Simulation summary

Calculations on Cs3BiSbBr9 (P3m1) (+1.12% shear strain between [11-20] and [1-100]) with HSE06@PBE yield a calculated band gap of 2.8 eV.